Computed values

paraelectric CsH₂PO₄, +1.12% shear, axes [001] and [010] | LAK | CBM effective mass 0.46 m₀
Mo2S3Se in P-3m1, +3% biaxial strain in the (0001) plane, other dimensions held | GFN1-xTB (tight binding) (remark: doubtful: it relaxed to a cell whose proportions differ from the given one's by over 8%) | CBM effective mass 0.84 m₀
Li₈ZrO₆ in #148 | SCAN (remark: doubtful) | CBM effective mass 1.91 m₀
ordered In₀.₄Ga₀.₆P in #5 | DFT (r2SCAN) | CBM effective mass 0.11 m₀
Cu4TiS4 in I-42m, -4.5% biaxial strain in the (001) plane, other dimensions held | DFT (PBEsol) | CBM effective mass 0.75 m₀
ordered Zr₀.₂₅Ti₀.₇₅O₂ in #8 | GFN1-xTB (tight binding) (remark: doubtful) | CBM effective mass 3.04 m₀
ordered Sn₀.₁Si₀.₄Ge₀.₅ in #82, uniaxial [100] strain of +2% | GLLB-SC | CBM effective mass 0.28 m₀
TiGe in #186, at the lattice parameters of SnGe | DFT (PBE) | CBM effective mass 1.15 m₀
orthorhombic LaScO3 in Pnma, +2% biaxial strain in the (001) plane | DFT (PBE) | CBM effective mass 1.35 m₀
Li₂LuCl₅ in #87, uniaxial [110] strain of -1.5% | DFT (LDA) (remark: doubtful) | CBM effective mass 1.06 m₀
Pb₃ZrTi₂O₉ in #65 | LAK (remark: doubtful) | CBM effective mass 0.79 m₀
ZnSiO3 in R32 | WC | CBM effective mass 0.31 m₀